First-principles data

Formula  Symmetry  Functional  net magnetization [μB/atom]
MgGeO3  P21/m  r2SCAN meta-GGA  0.00
tetragonal Na2Ru2Ge2B  #139  r2SCAN meta-GGA  0.00